DFT results

r²SCAN+D3(BJ) run on 2H-WSe2 [P63/mmc], +2.25% biaxial strain in the (0001) plane, other dimensions held finished: lowest Γ-point phonon frequency excluding acoustic modes (imaginary reported as negative) = 20.25 cm-1
PBEsol run on SnGe₂N₄ [Imma] finished: lowest Γ-point phonon frequency excluding acoustic modes (imaginary reported as negative) = 103.6 cm-1
PBEsol run on B₂NP [P4̄m2], under biaxial strain of -2% in the (001) plane finished: lowest Γ-point phonon frequency excluding acoustic modes (imaginary reported as negative) = 402.3 cm-1, average κ_L at 300 K = 190.7 W m⁻¹ K⁻¹, in-plane (⊥ c) lattice thermal conductivity at 300 K = 191.4 W m⁻¹ K⁻¹, lattice thermal conductivity κ_L along c at 300 K = 189.2 W m⁻¹ K⁻¹, lattice thermal conductivity (κ_xx + κ_yy + κ_zz)/3 at 300 K with one isotope per element = 203.6 W m⁻¹ K⁻¹
PBEsol run on Cr₇Ir [I4/mmm] (remark: doubtful) finished: lowest Γ-point phonon frequency excluding acoustic modes (imaginary reported as negative) = 129.8 cm-1
r2SCAN run on Tl₂VF₆ [Fm3̄m], +1.6% uniaxial deformation along [111], cell otherwise fixed (remark: doubtful: the cells may be in different spin or electronic states, so their differences needn't come from the stated change) finished: lowest Γ-point phonon frequency excluding acoustic modes (imaginary reported as negative) = -966.4 cm-1
SevenNet-l3i5 (machine-learned potential) run on CaCu₂SiS₄ [I4̄2m], [100] axis strained uniaxially by -0.8% finished: lowest Γ-point phonon frequency excluding acoustic modes (imaginary reported as negative) = 49.53 cm-1
r2SCAN run on BeCd2ZnTe4 [I-4] finished: lowest Γ-point phonon frequency excluding acoustic modes (imaginary reported as negative) = 46.12 cm-1, average κ_L at 300 K = 5.625 W m⁻¹ K⁻¹, in-plane (⊥ c) lattice thermal conductivity at 300 K = 5.943 W m⁻¹ K⁻¹, lattice thermal conductivity κ_L along c at 300 K = 4.991 W m⁻¹ K⁻¹, lattice thermal conductivity (κ_xx + κ_yy + κ_zz)/3 at 300 K with one isotope per element = 5.772 W m⁻¹ K⁻¹
r2SCAN run on Ga2LuAlS6 [R3] finished: lowest Γ-point phonon frequency excluding acoustic modes (imaginary reported as negative) = 57.25 cm-1, average electronic part of the relative permittivity = 7.765, direction-averaged n(0) = 2.787
r2SCAN run on LaTe₂ [C2/m] finished: lowest Γ-point phonon frequency excluding acoustic modes (imaginary reported as negative) = 42.30 cm-1
LDA run on Al₂SnTe [I4̄2d] finished: lowest Γ-point phonon frequency excluding acoustic modes (imaginary reported as negative) = 59.20 cm-1
PBEsol run on ZrTiMo₂N₂ [Pm] finished: lowest Γ-point phonon frequency excluding acoustic modes (imaginary reported as negative) = 142.0 cm-1, electron-phonon coupling strength λ = 0.475, mean free path of electrons at 300 K = 4.086 nm
r2SCAN run on RhPdCuAl [F4̄3m], under biaxial strain of +3% in the (111) plane finished: lowest Γ-point phonon frequency excluding acoustic modes (imaginary reported as negative) = 155.7 cm-1
SevenNet-l3i5 (machine-learned potential) run on Hf₄ZrN₄ [I4/m] finished: lowest Γ-point phonon frequency excluding acoustic modes (imaginary reported as negative) = 105.3 cm-1
vdW-DF-C09 run on Hg2SnGeP4 [I-4] finished: lowest Γ-point phonon frequency excluding acoustic modes (imaginary reported as negative) = 38.85 cm-1
r²SCAN+D3(BJ) run on YSeF [P4/nmm] finished: lowest Γ-point phonon frequency excluding acoustic modes (imaginary reported as negative) = 101.3 cm-1, average electronic part of the relative permittivity = 6.169, direction-averaged n(0) = 2.484
r2SCAN run on Re₃Si₄ [I4/mmm], at 4 GPa finished: lowest Γ-point phonon frequency excluding acoustic modes (imaginary reported as negative) = 70.16 cm-1
PBEsol run on AuAlSe₂ [P4₂/m] finished: lowest Γ-point phonon frequency excluding acoustic modes (imaginary reported as negative) = 40.70 cm-1, average electronic part of the relative permittivity = 5.892, direction-averaged n(0) = 2.427, linear birefringence (e-ray index minus o-ray index) = 0.086
MACE-MPA-0 (machine-learned potential) run on InB₄As₂P₃ [R3m] (remark: doubtful: it relaxed to a cell whose proportions differ from the given one's by over 8%) finished: lowest Γ-point phonon frequency excluding acoustic modes (imaginary reported as negative) = 43.92 cm-1
PBEsol run on PbTiO₃ [Pm3̄m], same cell size and shape as PbWO₃ finished: lowest Γ-point phonon frequency excluding acoustic modes (imaginary reported as negative) = -217.1 cm-1
PBEsol run on Sc₂Rh₄ZnGa [P4/mmm] finished: lowest Γ-point phonon frequency excluding acoustic modes (imaginary reported as negative) = 105.5 cm-1, ρ_ab (phonon-limited, 300 K) = 10.24 μΩ cm, e-ph resistivity at 300 K (I ∥ c) = 10.00 μΩ cm, electron-phonon coupling strength λ = 0.161, mean free path of electrons at 300 K = 16.02 nm
LDA run on CsRbSe [F4̄3m] finished: lowest Γ-point phonon frequency excluding acoustic modes (imaginary reported as negative) = 76.37 cm-1
PBEsol run on Nb₃MoRu₂ [Cmmm], under biaxial strain of -1.5% in the (001) plane finished: lowest Γ-point phonon frequency excluding acoustic modes (imaginary reported as negative) = 126.0 cm-1
PBEsol run on Mg₂Zn₃Se₃TeS [Cm] finished: lowest Γ-point phonon frequency excluding acoustic modes (imaginary reported as negative) = 47.22 cm-1
PBEsol run on CaSc₂Pd₃ [P4/mmm] finished: lowest Γ-point phonon frequency excluding acoustic modes (imaginary reported as negative) = 63.80 cm-1
SevenNet-l3i5 (machine-learned potential) run on Mg₂Zn₂SnSiO₈ [C2/m] finished: lowest Γ-point phonon frequency excluding acoustic modes (imaginary reported as negative) = 131.9 cm-1
r2SCAN run on LaPdSi [P6̄m2], [11̄00] axis strained uniaxially by +2.4% finished: lowest Γ-point phonon frequency excluding acoustic modes (imaginary reported as negative) = 97.22 cm-1
PBEsol run on Pt₂AuZn₃ [P4/mmm] finished: lowest Γ-point phonon frequency excluding acoustic modes (imaginary reported as negative) = 46.17 cm-1
PBEsol run on MgCdZnS₃ [R3m], [112̄0] axis strained uniaxially by +2% finished: lowest Γ-point phonon frequency excluding acoustic modes (imaginary reported as negative) = 43.43 cm-1, average electronic part of the relative permittivity = 5.427, direction-averaged n(0) = 2.329
PBEsol run on TaGe₂ [Fddd] finished: lowest Γ-point phonon frequency excluding acoustic modes (imaginary reported as negative) = 95.18 cm-1
PBEsol run on NiAs-type TiSe, under biaxial strain of -1% in the (112̄0) plane finished: lowest Γ-point phonon frequency excluding acoustic modes (imaginary reported as negative) = 178.0 cm-1
HSE06 run on Cu₂ZrP₂ [P3̄m1] finished: lowest Γ-point phonon frequency excluding acoustic modes (imaginary reported as negative) = 111.1 cm-1
r2SCAN run on MgO [P4₂/mnm] finished: lowest Γ-point phonon frequency excluding acoustic modes (imaginary reported as negative) = 108.9 cm-1, average electronic part of the relative permittivity = 2.760, direction-averaged n(0) = 1.661, linear birefringence (e-ray index minus o-ray index) = -0.014 [measured: MgO (Fm-3m): electronic permittivity = 2.95 (square of refractive index); MgO (fcc, Fm-3m): refractive index = 1.736 (at 589 nm)]